| crystal | space group | functional | remark | net magnetic moment [μB per atom] | experimental value |
|---|---|---|---|---|---|
| titanium silicocarbide MAX phase | - | r2SCAN+D4 | - | 0.00 | - |
| neodymium orthoferrite (NdFeO3) | Pnma | r2SCANh | in its own antiferromagnetic order; 4f moments left out | 0.00 | - |
| hexagonal Sc3In | P63/mmc | AM05 | - | 0.28 | saturation moment per atom 0.038 μB (approximate) |
| uranium mononitride (UN) | Fm-3m | PBE+D3 | - | 0.60 | - |
| Cu2MnAl Heusler alloy | Fm-3m | RPBE | - | 0.90 | saturation moment per atom 1 μB (L2_1 (Heusler), approximate, per Mn atom, fully ordered, extrapolated to 0 K) |
| heptachromium tricarbide (Cr7C3) | Pnma | GGA-PBEsol | - | 0.00 | - |
| iron orthogermanate (Fe2GeO4) | Fd-3m | PBE0 | in its own antiferromagnetic order | 0.00 | - |
| spinel mercury chromium sulfide | - | vdW-DF-cx | - | 0.86 | saturation moment per atom 0.764 μB (spinel) |
| body-centered cubic vanadium | - | PBE+D3 | - | 0.00 | - |
| CaCuP2O7 | P21/c | r2SCAN+rVV10 | in its own antiferromagnetic order | 0.00 | - |
| calcium iron antimonide (CaFe4Sb12) | Im-3 | MS2 | - | 0.12 | - |
| gadolinium scandium sulfide (GdScS3) | Pnma | vdW-DF3-opt2 | in its own antiferromagnetic order | 0.00 | - |
| CoB | Pnma | LDA | - | 0.00 | - |
| Mn5Si3O12 | Ia-3d | vdW-DF-cx | - | 0.15 | - |
| CuSO4·5H2O | P-1 | PBE+D3 | - | 0.05 | - |
| C14 ScOs2 | - | RPBE | - | 0.00 | - |